DFT results

Q: What does DFT (r2SCAN) give for V3Mn2Al [P4mm]?
A: The imaginary part of the interband dielectric function at 0.5 eV is 45, the imaginary part of the interband dielectric function at 0.75 eV is 42, the imaginary part of the interband dielectric function at 1 eV is 29, the imaginary part of the interband dielectric function at 1.25 eV is 26, the imaginary part of the interband dielectric function at 1.5 eV is 27 and the imaginary part of the interband dielectric function at 2 eV is 23.

Q: What does DFT (r2SCAN) give for tetragonal HfRh<sub>4</sub>Zn<sub>2</sub>Al [P4/mmm]?
A: The imaginary part of the interband dielectric function at 3 eV is 15 and the imaginary part of the interband dielectric function at 5 eV is 8.2.

Task: estimate the r2SCAN+rVV10 result for rhombohedral Sc<sub>3</sub>CF<sub>3</sub> [R-3].
Answer: imaginary part of the interband dielectric function at 3 eV 3.9 and imaginary part of the interband dielectric function at 5 eV 4.4

Q: What does DFT (r2SCAN) give for hexagonal Ca<sub>2</sub>Pd<sub>6</sub>Zn<sub>9</sub> [P6/mmm]?
A: The imaginary part of the interband dielectric function at 0.5 eV is 65, the imaginary part of the interband dielectric function at 0.75 eV is 32, the imaginary part of the interband dielectric function at 1 eV is 25, the imaginary part of the interband dielectric function at 1.25 eV is 26, the imaginary part of the interband dielectric function at 1.5 eV is 27 and the imaginary part of the interband dielectric function at 2 eV is 12.